First-principles data

Compound & Space group & System & Functional & Remark & Highest zone-center phonon [cm-1] \\
\hline
MgZn2Al2O6 & R3m & - & PBEsol & without LO-TO splitting & 717 \\
Pt$_{5}$Ta & C2/m & - & EAM (force field) & without LO-TO splitting & 161 \\
Mn4GaAl & Cmmm & -3.6% biaxial strain in the (001) plane & r2SCAN & without LO-TO splitting & 422 \\
Mo$_{2}$Si$_{6}$W & C222 & - & HSE06 & without LO-TO splitting & 437 \\
As$_{2}$BiGa$_{4}$P & I$\bar{4}$ & +1.6% biaxial strain in (110), no Poisson relaxation & PET-OMat-S (machine-learned potential) & without LO-TO splitting & 295 \\
Al$_{2}$N$_{4}$ScY & R3m & - & SevenNet-0 (machine-learned potential) & without LO-TO splitting & 669 \\
alpha-Bi$_{2}$O$_{5}$Se & - & under biaxial strain of +0.8% in the (100) plane & rVV10 & without LO-TO splitting & 743 \\
MgTiF$_{6}$ (magnesium hexafluorotitanate) & Fm$\bar{3}$m & - & PET-MAD-S 1.6 (machine-learned potential) & without LO-TO splitting & 656 \\
LaRh2P2 & I4/mmm & - & PBEsol & without LO-TO splitting & 341 \\
B$_{2}$Mn$_{2}$Si & Cmmm & under biaxial strain of -1.6% in the (001) plane & HSE06 & without LO-TO splitting & 1011 \\
CuPtY$_{2}$ & P4/mmm & - & HSE06 & without LO-TO splitting & 177 \\
Ca2Mg3Al & R-3m & - & PBEsol & without LO-TO splitting & 317 \\